DFT results

rhombohedral HgSn4Se8 (space group #166) by r²SCAN+rVV10 -> mean Bader charge (Hg) 0.40 e, mean Bader charge (Sn) 1.25 e, mean Bader charge (Se) -0.68 e
orthorhombic Y3RhPt2AlSn2 (space group #38) by DFT (r2SCAN) -> mean Bader charge (Y) 1.73 e, mean Bader charge (Rh) -1.87 e, mean Bader charge (Pt) -2.12 e, mean Bader charge (Al) 1.26 e, mean Bader charge (Sn) -0.17 e
NiSn4 (space group P4/mmm) by DFT (r2SCAN) -> mean Bader charge (Ni) -0.41 e, mean Bader charge (Sn) 0.10 e
monoclinic Li2MnP2O7 (space group #14) by r²SCAN+U -> mean Bader charge (Li) 0.91 e, mean Bader charge (Mn) 1.62 e, mean Bader charge (P) 3.87 e, mean Bader charge (O) -1.60 e
orthorhombic C12H8Cl2N4Ni (space group #43) by r²SCAN+rVV10 -> mean Bader charge (Ni) 1.17 e, mean Bader charge (C) 0.36 e, mean Bader charge (N) -1.29 e, mean Bader charge (H) 0.12 e, mean Bader charge (Cl) -0.64 e
Tl3SrGa3I8 (space group R-3m) by r²SCAN+rVV10 -> mean Bader charge (Tl) 0.57 e, mean Bader charge (Sr) 1.53 e, mean Bader charge (Ga) 0.56 e, mean Bader charge (I) -0.62 e
trigonal AcH2At (space group #164) by r²SCAN+rVV10 -> mean Bader charge (Ac) 1.98 e, mean Bader charge (H) -0.68 e, mean Bader charge (At) -0.62 e
tetragonal AuGa (space group #140) by DFT (r2SCAN) -> mean Bader charge (Au) -0.64 e, mean Bader charge (Ga) 0.64 e
orthorhombic Pm3FeO6 (space group #36) by r²SCAN+U -> mean Bader charge (Pm) 2.19 e, mean Bader charge (Fe) 1.73 e, mean Bader charge (O) -1.38 e
triclinic RbPtF6 (space group #2) by DFT (r2SCAN) -> mean Bader charge (Rb) 0.94 e, mean Bader charge (Pt) 2.31 e, mean Bader charge (F) -0.54 e
hexagonal Mg3Ni2IrIn3 (space group #189) by DFT (r2SCAN) -> mean Bader charge (Mg) 1.57 e, mean Bader charge (Ni) -0.83 e, mean Bader charge (Ir) -2.43 e, mean Bader charge (In) -0.21 e
Ti4Ta2In3N3 (space group C2/c) by DFT (r2SCAN) -> mean Bader charge (Ti) 1.40 e, mean Bader charge (Ta) 1.08 e, mean Bader charge (In) -0.69 e, mean Bader charge (N) -1.90 e
tetragonal Fe4Pd15Te (space group #123) by DFT (r2SCAN) -> mean Bader charge (Fe) 0.85 e, mean Bader charge (Pd) -0.24 e, mean Bader charge (Te) 0.27 e
tetragonal La2MgPd4As3 (space group #115) by DFT (r2SCAN) -> mean Bader charge (La) 1.60 e, mean Bader charge (Mg) 1.54 e, mean Bader charge (Pd) -0.72 e, mean Bader charge (As) -0.63 e
Zr2MnRu5B2 (space group P4/mbm) by DFT (r2SCAN) -> mean Bader charge (Zr) 1.70 e, mean Bader charge (Mn) 0.58 e, mean Bader charge (Ru) -0.64 e, mean Bader charge (B) -0.39 e
monoclinic Sr2CaScSe4 (space group #10) by r²SCAN+rVV10 -> mean Bader charge (Sr) 1.44 e, mean Bader charge (Ca) 1.46 e, mean Bader charge (Sc) 1.69 e, mean Bader charge (Se) -1.51 e
hexagonal Mg3ZnGa3Ge2 (space group #189) by DFT (r2SCAN) -> mean Bader charge (Mg) 1.59 e, mean Bader charge (Zn) -0.72 e, mean Bader charge (Ga) -0.25 e, mean Bader charge (Ge) -1.65 e
orthorhombic Y2ScRhGa3Si2 (space group #38) by DFT (r2SCAN) -> mean Bader charge (Y) 1.59 e, mean Bader charge (Sc) 1.53 e, mean Bader charge (Rh) -1.35 e, mean Bader charge (Ga) -0.11 e, mean Bader charge (Si) -1.51 e
orthorhombic CsLiCeO3 (space group #63) by DFT (r2SCAN) -> mean Bader charge (Cs) 0.83 e, mean Bader charge (Li) 0.88 e, mean Bader charge (Ce) 2.28 e, mean Bader charge (O) -1.33 e
Ga2Te3 (space group P21/c) by r²SCAN+rVV10 -> mean Bader charge (Ga) 0.68 e, mean Bader charge (Te) -0.45 e
monoclinic Ge3SeS2 (space group #11) by r²SCAN+rVV10 -> mean Bader charge (Ge) 0.80 e, mean Bader charge (Se) -0.68 e, mean Bader charge (S) -0.87 e
tetragonal Sr2Rh3CuAs4 (space group #115) by DFT (r2SCAN) -> mean Bader charge (Sr) 1.40 e, mean Bader charge (Rh) -0.46 e, mean Bader charge (Cu) 0.13 e, mean Bader charge (As) -0.39 e
tetragonal CaLa2Ga2 (space group #127) by DFT (r2SCAN) -> mean Bader charge (La) 1.16 e, mean Bader charge (Ga) -1.65 e
monoclinic Ca2Ag3F8 (space group #12) by DFT (r2SCAN) -> mean Bader charge (Ag) 0.91 e, mean Bader charge (Ca) 1.70 e, mean Bader charge (F) -0.77 e
monoclinic W2NiPt8 (space group #12) by DFT (r2SCAN) -> mean Bader charge (W) 1.24 e, mean Bader charge (Ni) 0.49 e, mean Bader charge (Pt) -0.37 e
tetragonal Pd6CuSn2 (space group #136) by DFT (r2SCAN) -> mean Bader charge (Pd) -0.32 e, mean Bader charge (Cu) 0.24 e, mean Bader charge (Sn) 0.83 e
Zr2Rh5GaB2 (space group P4/mbm) by DFT (r2SCAN) -> mean Bader charge (Zr) 1.76 e, mean Bader charge (Rh) -0.70 e, mean Bader charge (Ga) 0.39 e, mean Bader charge (B) -0.22 e
tetragonal CaMn4Ga8 (space group #139) by DFT (r2SCAN) -> mean Bader charge (Ca) 1.36 e, mean Bader charge (Mn) 0.24 e, mean Bader charge (Ga) -0.29 e
AgSnNb2S4 (space group P-3m1) by DFT (r2SCAN) -> mean Bader charge (Ag) 0.32 e, mean Bader charge (Sn) 0.43 e, mean Bader charge (Nb) 1.56 e, mean Bader charge (S) -0.97 e
Ba2NiPo3O12 (space group R-3m) by DFT (r2SCAN) -> mean Bader charge (Ba) 1.70 e, mean Bader charge (Ni) 1.53 e, mean Bader charge (Po) 2.84 e, mean Bader charge (O) -1.12 e
Y3Sc3CoIn2 (space group P-62m) by DFT (r2SCAN) -> mean Bader charge (Y) 1.37 e, mean Bader charge (Sc) 1.21 e, mean Bader charge (Co) -3.25 e, mean Bader charge (In) -2.25 e
tetragonal Sr2PdPt4As3 (space group #115) by DFT (r2SCAN) -> mean Bader charge (Sr) 1.45 e, mean Bader charge (Pd) -0.22 e, mean Bader charge (Pt) -0.66 e, mean Bader charge (As) -0.01 e